Calculated properties

According to harmonic transition-state theory on r2SCAN+rVV10//rev-vdW-DF2, the reaction Ru(tmm)* → Ru(CH2C(CH)CH2)* + H* on Ru(10-11) (tmm: trimethylenemethane) (remark: the same calculation in rev-vdW-DF2 missed its lab check on barriers) has a decadic logarithm of the forward rate coefficient in s⁻¹ at 200 °C of 9.7, a decadic logarithm of the forward rate coefficient in s⁻¹ at 300 °C of 10.3, a decadic logarithm of the forward rate coefficient in s⁻¹ at 400 °C of 10.7 and a log₁₀(k_−1/s⁻¹), reverse step, per site with θ = 1 for each reacting adsorbate, T = 300 °C of 6.7.

According to RPBE//r2SCAN+rVV10, the etch step (*O)SiCl3 + HCl(g) + H2O(g) → *OH + H2O(g) + SiCl4(g) (HCl breaking the last Si-O back bond, with H2O as the proton's relay; once the site has reacted with 2 HCl) on a-SiO2 (4.1 OH/nm²) (fourfold-coordinated Si, initially 1.61 Å from O and 2.01/2.03/2.04 Å from its Cl neighbors, 1.61 Å bond dissociates, 1.45 nm² simulation cell) (remark: not checked against measurements; a proton is already shared or passed in the adsorbed state; one patch of a glass that a learned potential made; one site of one small amorphous model; the surface is metastable, as it has a lower form) has an energy of co-adsorption of both molecules prior to reaction (exothermic negative) of -0.38 eV.

According to r2SCAN+rVV10, one CO molecule in hydrogenated amorphous silicon nitride (SiN:H) with 20% H (modelled as Si44N62H26) (at one cell's bottleneck, in a ring of 9 Si and 9 N atoms, centred 1.26 Å from the nearest atom of the undisturbed glass, closest contact O to H 2.07 Å) (remark: not checked against measurements; the glass is a bond-switching model; for the intact gas, which may also react with the glass) has a permeation activation energy E_P (maximum along the most favorable pathway through the glass, measured from the free gas) of 1.83 eV, an overall diffusion barrier along the optimal minimum-energy path (MEP) through the glass, referenced to the lowest-energy site of 1.88 eV and a ΔE_ZPE for the barrier to permeation of 0.06 eV.

At the r2SCAN+rVV10 level, Zr(NMe2)4 adsorbed on bare TiN(100) (associative (non-dissociative) adsorption at 0.86 nm⁻²) (remark: this method missed its lab check) shows an E_slab+ads − E_slab − E_ads,free of -3.18 eV.

According to ωB97M-V//ωB97X-D3(BJ), the gas-phase dissociative electron attachment e⁻ + Ir(CO)(NH3) → Ir(NH3)⁻ (as loosely held pieces) + CO (remark: not checked against measurements) has a thermochemical threshold at 0 K of 2.56 eV.

At the PBEsol on rescaled r2SCAN geometries (VASP) level, Cd_Al at the (111) intrinsic stacking fault in AlP (F-43m, No. 216) (in the q = -1 charge state) (remark: not checked against measurements; uncertain by about 0.005 eV from the potential step across the fault) shows a dopant segregation energy at the site closest to the fault plane, taken from the side of the polar fault with the lower dopant energy, negative values meaning segregation is favored of 0.013 eV and a dopant segregation energy at the most favorable site near the fault, taken from the side of the polar fault with the lower dopant energy, negative values meaning segregation is favored of -0.016 eV.

At the DFT-HSE06 level, the O_i-H_i complex in c-In2O3 (charge 0, spin 1/2, about C1 symmetry, nucleus: In with 7 O at 2.16 to 2.39 Å and 1 H at 2.43 Å, 2.18 Å from the atom with the most spin) (remark: this charge is never the stable one; the isotropic part lacks core polarization) shows a Fermi contact hyperfine parameter a of ¹¹⁵In of -137 MHz and a ¹¹⁵In anisotropic HF coupling A_aniso (A∥ = A_iso + 2A_aniso) of 2.96 MHz.

According to HSE06-D3(BJ)//r2SCAN+rVV10, the etch step HF(g) → F (on 1 Zr) + H (on 1 O) (HF splitting its H-F bond, starting over Zr and O) on bare monoclinic ZrO2(-111) (1.33 nm² cell) (remark: not checked against measurements) has an E_ads before reaction (negative = bound) of -0.33 eV and an E(product) − E(separated reactants) of -2.01 eV.

At the RPBE ΔSCF on r2SCAN+rVV10 geometries level, a C atom (in C4F3; bonded to 2 C, and to Si and Ti of the surface) of reacted hexafluorobutadiene (split into C4F3 (on Si and Ti) and 3 × F (on Ti)) on bare C54-TiSi2(001) (coverage 0.64 per nm²) (remark: not checked against measurements; the thin slab distorts; the surface is metastable, as it has a lower form; other products may be lower) shows a core-level C 1s binding-energy shift (relative to C bonded to 2 C and F in gaseous C4F6, after adding the adsorbate-free surface's work function) of -6.59 eV.

According to r2SCAN+rVV10//rev-vdW-DF2, Hf(HN(CH3)2)(NH2)Cp adsorbed on Hf/N-terminated HfN(100) (remark: the same calculation in rev-vdW-DF2 missed its lab check; the program warned about an electronic state) has a formation energy (reference phases: Hf(s), CH4(g), NH3(g), H2(g)) of 4.74 eV.

According to r2SCAN+rVV10, germanium-doped ZrO2 in the polar Pca2_1 phase, Ge on 3.12% of cation sites (cell and ions relaxed to zero stress, single Zr31GeO64 SQS cell) (remark: not checked against measurements) has a unit-cell edge length a of 5.281 angstrom, a lattice parameter b of 5.051 angstrom and a c of 5.076 angstrom.

At the scalar-relativistic LDA level, a free pair of neutral sodium and lutetium atoms (zero of energy at infinitely separated atoms, lowest electronic state obtained) (remark: not checked against measurements) shows an E_int at R = 1.2 Å of 39.70 eV, an E_int at R = 1.3 Å of 27.06 eV, an E_int at R = 1.4 Å of 18.65 eV, an E_int at R = 1.5 Å of 12.80 eV, an E_int at R = 1.6 Å of 8.853 eV and an E_int at R = 1.8 Å of 4.439 eV.